{"compound": "LiCa3N", "space_group": "Pm-3m, no. 221", "method": "r²SCAN", "E_f [eV/atom]": -0.47}
{"compound": "LaSiH", "space_group": "Cmcm, no. 63", "method": "anisotropic Eliashberg theory in r2SCAN", "T_c (anisotropic Eliashberg, r2SCAN) [K]": 0.0}
{"compound": "Sr2RuRh4B4", "space_group": "Fmmm, no. 69", "method": "r²SCAN", "ω_log (r2SCAN) [meV]": 17.8, "λ_L (clean limit, r2SCAN) [nm]": 80, "ξ_0 (clean limit, r2SCAN) [nm]": 34, "Fermi-surface variation of the superconducting energy gap Δ calculated with r2SCAN [%]": 97, "λ⟨ω²⟩ (r2SCAN) [meV²]": 803}
{"compound": "K2CaBeF6", "space_group": "Fm-3m, no. 225", "method": "r²SCAN", "net spin moment [μB/atom]": 0.00}